Simulation summary

Crystal, Symmetry, Functional, Average energy of a set of vacancies [eV]
CaCu5-type ThNi₅, -, r²SCAN, 1.38
Co₇NiSi₁₆, "Fm3̄m, #225", r²SCAN, 1.87
Dy₂Ni₂Cu, "Immm, #71", r²SCAN, 1.50
U₂Al₃Si, "R3̄m, #166", r²SCAN, 1.70